* Ba5Ir2O9 (P321): r2SCAN vibrational Helmholtz energy A_vib at 50 K 49 meV atom⁻¹, vibrational Helmholtz energy A_vib at 100 K 46 meV atom⁻¹, vibrational Helmholtz energy A_vib at 200 K 31 meV atom⁻¹, vibrational Helmholtz energy A_vib at 298 K 8 meV atom⁻¹, vibrational Helmholtz energy A_vib at 600 K -104 meV atom⁻¹, vibrational Helmholtz energy A_vib at 1000 K -310 meV atom⁻¹